First-principles data

IrKTe2 in P-3m1, #164 by HSE06 (remark: doubtful) -> direction-averaged hole mass mh (harmonic mean) 0.704 m0
C3O8Si in C2, #5 by LDA -> direction-averaged hole mass mh (harmonic mean) 1.710 m0, maximum zone-centre vibrational frequency of the computational cell 1245 1/cm, enthalpy of mixing ΔH_mix from the P41212 end members SiO2 and CO2 27.64 meV per atom